Simulation summary

[r2SCAN] SnYGe in Cmcm: density = 6.50 g/cm3, signed distance to the hull of all other phases (positive above) = -12 meV per atom, cohesive energy (E_coh) = 4.43 eV atom⁻¹, density of states at the Fermi energy = 0.40 per eV per atom